First-principles data

We ran PBEsol on CdZn3S4 [No. 156] (+3% isotropic strain within the (0001) plane) and found that its ε_zz (z normal to the (0001) plane) is -2.001 %.

When Ba2RuNbO6 [P4/mmm] (+1% biaxial strain in the (001) plane) is calculated with r2SCAN, the magnetic moment is 0.12 μB per atom.

We ran revTPSS on NiCu2Al [No. 10] and found that its volume is 11.6 A^3/atom.

When MgCdW2O8 [No. 3] (+1.2% [001] uniaxial strain) is calculated with MS2 (remark: doubtful), the hole effective mass (harmonic mean over directions) is 1.793 m_e.